Calculated properties

LuPdAs (P6̄2m) was studied in r²SCAN with spin–orbit coupling (remark: The undoped crystal's own electrons and holes change the coefficient by 10 μV/K or more up to 10²⁰ per cm³ at 300 K, up to 10²¹ at 600 K and up to 10²¹ at 900 K, and the second set's often at heavier doping and lower temperature too. Those values, of which some even have their sign reversed, hang on the overlap, and on giving electrons and holes the same relaxation time. r2SCAN can close a real gap. HSE06 gives these bands no gap), where its undoped carriers of each sign (300 K) equals 1.7e+20 per cm³, its undoped carriers of each sign (600 K) equals 2.6e+20 per cm³ and its undoped carriers of each sign (900 K) equals 3.7e+20 per cm³. Within r²SCAN+rVV10, Ta2O5 (C2/m) is found to have a mean on site force constant (Ta) of 514 N/m and a mean on site force constant (O) of 242 N/m.